First-principles data

* AgZn3Al4 in C2/m: r2SCAN volume 15.6 Å³/atom